1. amorphous gallium zinc oxide with an atomic Ga:Zn ratio of 1:2, O atom (neighbours Ga at 1.80 Å (which has 4 O), Ga at 1.89 Å (4 O), Zn at 1.98 Å (4 O)), defect-free, quenched sample 3: r2SCAN (remark: not checked against measurements; a learned potential made the glass) initial-state O 1s binding-energy shift (relative to its element's mean in the defect-free film) -0.08 eV